First-principles data

We ran HSE06+D3(BJ) on SbS (space group #164) and found that its calculated electronic band gap is 0.00 eV.